Computed values

[harmonic transition-state theory on rev-vdW-DF2] C2H5 loss from Zn(C2H5)2* to give Zn(C2H5)* and C2H5* on Ru(0001) with a pre-existing adlayer of 4.9 C2H5 per nm², lateral cell area: 1.02 nm² (remark: this method missed its lab check on clean surfaces' barriers; an adsorbed state may be short-lived; the layer has a lower arrangement that the search missed; the search may have missed a lower arrangement of the layer; no saddle, as the path falls straight to the products; may be too fast, as any rise to the separated fragments isn't counted): log10 k_fwd (s⁻¹) at 200 °C = 11.2, log10 k_fwd (s⁻¹) at 300 °C = 11.4, log10 k_fwd (s⁻¹) at 400 °C = 11.6
[harmonic transition-state theory on optB88-vdW//rev-vdW-DF2] the reaction NH3* → NH2* + H* on Al/Cu-terminated η2-CuAl(001) (axes b < c < a) (remark: the same calculation in rev-vdW-DF2 missed its lab check on barriers): log10 k_fwd (s⁻¹) at 200 °C = 5.4, log10 k_fwd (s⁻¹) at 300 °C = 6.7, log10 k_fwd (s⁻¹) at 400 °C = 7.6, log₁₀(k_−1/s⁻¹), reverse step, per site with θ = 1 for each reacting adsorbate, T = 300 °C = 1.8, log10 of the reactive sticking coefficient at 300 °C = -0.2
[harmonic transition-state theory on RPBE//rev-vdW-DF2] reaction HfCp(NH)Cl2* → HfCpNCl2* + H* on Hf/N-terminated HfN(100) (remark: the barrier may be too low, as DFT didn't follow the whole path): log10 k_fwd (s⁻¹) at 200 °C = 3.2, log10 k_fwd (s⁻¹) at 300 °C = 5.0, log10 k_fwd (s⁻¹) at 400 °C = 6.3, log₁₀(k_−1/s⁻¹), reverse step, per site with θ = 1 for each reacting adsorbate, T = 300 °C = 6.9
[harmonic transition-state theory on optB88-vdW//rev-vdW-DF2] the reaction IrF6* → IrF5* + F* on Ir(211) precovered with 7.3 O per nm², 1.09 nm² cell (remark: the same calculation in rev-vdW-DF2 missed its lab check on clean surfaces' barriers; the layer rearranges into a higher form than its reference, and a lower one may exist; may be too fast, as any rise to the separated fragments isn't counted): log10 k_fwd (s⁻¹) at 200 °C = 2.5, log10 k_fwd (s⁻¹) at 300 °C = 4.3, log10 k_fwd (s⁻¹) at 400 °C = 5.5
[harmonic transition-state theory on rev-vdW-DF2] SiH2Cl2(ads) → SiHCl2(ads) + H(ads) on acac-precovered (2.6 nm⁻²) Co/Si-terminated CoSi(100), 1.56 nm² cell, acac: acetylacetonate (remark: this method missed its lab check on clean surfaces' barriers; it may split as it lands): log10 k_fwd (s⁻¹) at 200 °C = 9.5, log10 k_fwd (s⁻¹) at 300 °C = 9.9, log10 k_fwd (s⁻¹) at 400 °C = 10.2
[harmonic transition-state theory on optB88-vdW//rev-vdW-DF2] dissociation of adsorbed CHCCHCHCCH into adsorbed CHCCHCHCC and H on Rh(100) (remark: the same calculation in rev-vdW-DF2 missed its lab check on barriers): log10 k_fwd (s⁻¹) at 200 °C = 5.6, log10 k_fwd (s⁻¹) at 300 °C = 7.0, log10 k_fwd (s⁻¹) at 400 °C = 8.0, log₁₀(k_−1/s⁻¹), reverse step, per site with θ = 1 for each reacting adsorbate, T = 300 °C = 6.8, log10 of the reactive sticking coefficient at 300 °C = 0.0
[harmonic transition-state theory on RPBE//rev-vdW-DF2] the reaction CH3F* → CH3* + F* on Ni/Si-terminated NiSi(010) (axes b < a < c) (remark: a structure isn't fully relaxed; the reactant is unbound in this method, so this means little): log10 k_fwd (s⁻¹) at 200 °C = 5.8, log10 k_fwd (s⁻¹) at 300 °C = 7.0, log10 k_fwd (s⁻¹) at 400 °C = 7.8
[harmonic transition-state theory on r2SCAN+rVV10//rev-vdW-DF2] loss of one H atom from adsorbed (CH3)3CNH2 to the Mo(110) surface, leaving (CH3)3CNH* and H*, at a N(CH3)2 precoverage of 3.6 per nm², lateral cell area: 1.12 nm² (remark: the same calculation in rev-vdW-DF2 missed its lab check on clean surfaces' barriers; the layer rearranges into a higher form than its reference, and a lower one may exist; may be too fast, as any rise to the separated fragments isn't counted): log10 k_fwd (s⁻¹) at 200 °C = 6.6, log10 k_fwd (s⁻¹) at 300 °C = 7.7, log10 k_fwd (s⁻¹) at 400 °C = 8.5, log10 of the reactive sticking probability at 300 °C, assuming no blocking by the layer = -7.9
[harmonic transition-state theory on RPBE//rev-vdW-DF2] reaction Mo((CH3)3CN)2(N(CH3)2)2* → Mo((CH3)3CN)(N(CH3)2)2* + (CH3)3CN* on Si-terminated tetragonal MoSi2(112) precovered with 4.8 CH3 per nm², lateral cell area: 1.65 nm² (remark: the surface itself rearranges; the layer rearranges into a higher form than its reference, and a lower one may exist; getting through the layer probably has a higher barrier; no saddle, and the path may rise further; may be too fast, as any rise to the separated fragments isn't counted; the reactant is unbound in this method, so this means little): log10 k_fwd (s⁻¹) at 200 °C = -81.3, log10 k_fwd (s⁻¹) at 300 °C = -66.1, log10 k_fwd (s⁻¹) at 400 °C = -55.4
[harmonic transition-state theory on RPBE//rev-vdW-DF2] reaction TiCpCl3* → TiCpCl2* + Cl* on Al-terminated Al3Ti(110) precovered with 5.0 C2H5 per nm², lateral cell area: 1.4 nm² (remark: the program warned about an electronic state; the layer rearranges into a higher form than its reference, and a lower one may exist; may be too fast, as any rise to the separated fragments isn't counted; the reactant is unbound in this method, so this means little): log10 k_fwd (s⁻¹) at 200 °C = -0.8, log10 k_fwd (s⁻¹) at 300 °C = 1.6, log10 k_fwd (s⁻¹) at 400 °C = 3.3
[harmonic transition-state theory on r2SCAN+rVV10//rev-vdW-DF2] Ni(iPr-amd)2* → Ni(CH3CH(CH2)NC(CH3)NCH(CH3)CH3)(iPr-amd)* + H* on Al/Ni-terminated NiAl(110) precovered with 4.9 C2H5 per 100 Å², 1.64 nm² cell, iPr-amd: N,N'-diisopropylacetamidinate (remark: the same calculation in rev-vdW-DF2 missed its lab check on clean surfaces' barriers; the barrier may be too high, as the path starts above the reactants' lowest state; may be too fast, as any rise to the separated fragments isn't counted): log10 k_fwd (s⁻¹) at 200 °C = -9.3, log10 k_fwd (s⁻¹) at 300 °C = -5.7, log10 k_fwd (s⁻¹) at 400 °C = -3.1, log10 of the reactive sticking probability at 300 °C, assuming no blocking by the layer = -16.6
[harmonic transition-state theory on optB88-vdW//rev-vdW-DF2] reaction Ti(N(CH3)2)2Cl2* → Ti(N(CH3)2)2Cl* + Cl* on Al-terminated γ-TiAl(110) precovered with 6.6 H per nm², lateral cell area: 1.37 nm² (remark: the same calculation in rev-vdW-DF2 missed its lab check on clean surfaces' barriers; the layer rearranges into a lower form than its reference; counts from the reactant's rearranged layer; may be too fast, as any rise to the separated fragments isn't counted): log10 k_fwd (s⁻¹) at 200 °C = 7.8, log10 k_fwd (s⁻¹) at 300 °C = 8.8, log10 k_fwd (s⁻¹) at 400 °C = 9.5